Computed values

Within DFT-PBE, S substituting for Cl in zinc-blende CuCl (space group F-43m) (1 in 16) is found to have a substitution energy of 0.09 eV.

Cd replacing Ga (CdGa) in GaSb (gallium(III) antimonide) (space group P3m1) (1 out of 18) was studied in PBE+D3 (remark: doubtful: it includes the strain energy of another functional's geometry), where its substitution energy equals 0.47 eV.

Within PET-OMat-S (machine-learned potential), Se substituting for N (next to 1 In, 3 Sc and 2 Y) in YSc2InN4 (space group I-4m2) (1 in 16) is found to have a substitution energy of 2.51 eV.

Within PET-OMAD-S (machine-learned potential), S replacing Se (SSe) (next to 6 Sb) in GeSb₂Se₄ (space group R3m) (1 out of 16) (remark: doubtful: it includes the strain energy of another functional's geometry) is found to have a substitution energy of 0.01 eV.

Within DFT-PBE, Al replacing Mg (AlMg) in HfMgSi₂O₇ (space group C2) (1 out of 4) is found to have a substitution energy of 2.93 eV.

Within DFT-r2SCAN, P replacing S (PS) in β-disodium disulfide (space group P6₃/mmc) (1 out of 16) (remark: doubtful: it includes the strain energy of another functional's geometry) is found to have a substitution energy of 1.90 eV.

Se replacing S (SeS) (next to 1 Nb and 2 W) in MoWNb₂S₈ (space group Pmm2) (1 out of 16) was studied in PET-MAD-S 1.6 (machine-learned potential) (remark: doubtful: it includes the strain energy of another functional's geometry), where its substitution energy equals 0.37 eV.

As replacing S (AsS) (site 3 of 3) in Hf₂S₃Se (space group P3m1) (1 out of 12) was studied in vdW-DF-cx (remark: doubtful: it includes the strain energy of another functional's geometry), where its substitution energy equals 2.75 eV.